Simulation summary

r2SCAN+rVV10 predicts that RhBi2 in P21/c has a magnetic moment of 0.00 μB per atom. r2SCAN meta-GGA predicts that YScO₃ in P6₃/mmc has a magnetic moment of 0.00 μB per atom. r2SCAN+rVV10 predicts that AlSn₂Se₅F in P2/m has a magnetic moment of 0.00 μB per atom. r2SCAN meta-GGA gives Mg₂FeZnGe₂ in P4/nmm a magnetic moment of 0.00 μB per atom. r2SCAN meta-GGA gives PrH₃ in C2/m (remark: 4f moments left out) a magnetic moment of 0.00 μB per atom. r2SCAN meta-GGA predicts that ScCo₂H in C2/m has a magnetic moment of 0.44 μB per atom. r2SCAN meta-GGA predicts that YNbF₆ in P4₂/mcm (remark: the magnetic order is undecided) has a magnetic moment of 0.00 μB per atom. r2SCAN meta-GGA gives CaCu2O3 in Pmmn a magnetic moment of 0.00 μB per atom. r2SCAN meta-GGA gives TiFe₃Co₄ in P4/mmm a magnetic moment of 1.89 μB per atom. r2SCAN+rVV10 gives Sc₂Ag₃Sb₃ in Imm2 a magnetic moment of 0.00 μB per atom. r2SCAN meta-GGA predicts that Ca₂YFeO₅ in P6₃/mmc has a magnetic moment of 0.00 μB per atom. r2SCAN+U predicts that CrGe₂O₆ in P4₂/mnm (remark: the magnetic order is undecided) has a magnetic moment of 0.00 μB per atom. r2SCAN meta-GGA gives GaHfTaN₄ in P4₁ a magnetic moment of 0.00 μB per atom. r2SCAN meta-GGA predicts that CaMn₃Au₂ in P6/mmm has a magnetic moment of 0.66 μB per atom. r2SCAN meta-GGA predicts that MnP-type PtSi has a magnetic moment of 0.00 μB per atom. r2SCANh predicts that Li₇CdMn₆S₇Br₇ in P3 has a magnetic moment of 0.00 μB per atom. r2SCAN+rVV10 predicts that ScNiAg₃Bi₃ in P3m1 has a magnetic moment of 0.00 μB per atom. r2SCAN meta-GGA predicts that Mn₄Co₄BeAl₅ in Cmmm (remark: the magnetic order is undecided) has a magnetic moment of 0.12 μB per atom. r2SCAN+rVV10 gives Mg3NiSb in P-3m1 a magnetic moment of 0.00 μB per atom. r2SCAN+rVV10 predicts that Au₄Bi₂S in I4/mmm has a magnetic moment of 0.00 μB per atom. r2SCAN meta-GGA predicts that LiCd₃Co₄Mn₈S₁₆ in P4̄m2 has a magnetic moment of 0.84 μB per atom. r2SCAN meta-GGA predicts that BiPt₃O₄ in Pm3̄n has a magnetic moment of 0.00 μB per atom. r2SCAN meta-GGA predicts that Li₃Te₂ in P6/mmm has a magnetic moment of 0.00 μB per atom. r2SCAN meta-GGA gives Ni₂ZnGe in Fm3̄m a magnetic moment of 0.00 μB per atom. r2SCAN meta-GGA predicts that Mn₃FeGe₃ in C2/m has a magnetic moment of 1.63 μB per atom. r2SCAN meta-GGA gives Co12Rh3Pt in R3m a magnetic moment of 1.65 μB per atom. r2SCAN+rVV10 predicts that Ta2SnAs3 in Cm has a magnetic moment of 0.00 μB per atom. r2SCAN+rVV10 gives ZrO(CO3) in Pbcm a magnetic moment of 0.00 μB per atom. revTPSS predicts that TaMn₃Co₄ in I4/mmm has a magnetic moment of 0.29 μB per atom. r2SCAN+U+rVV10 gives TiSnO₂ in Cmc2₁ (remark: the magnetic order is undecided) a magnetic moment of 0.01 μB per atom. r2SCAN+rVV10 gives MgPd5P4 in P4/mbm a magnetic moment of 0.00 μB per atom. r2SCAN+rVV10 predicts that PO2 in Pmn21 has a magnetic moment of 0.00 μB per atom.